Q: What does r²SCAN+rVV10 give for C6H13O3P [P21/m, no. 11]?
A: The average Bader charge of C is -0.09 e, the average Bader charge of H is 0.11 e, the average Bader charge of P is 3.63 e and the average Bader charge of O is -1.49 e.

Task: estimate the r²SCAN+rVV10 result for KTl3Pu2Se6 [C2/m, no. 12].
Answer: average Bader charge of K 0.79 e, average Bader charge of Tl 0.57 e, average Bader charge of Pu 1.78 e and average Bader charge of Se -1.01 e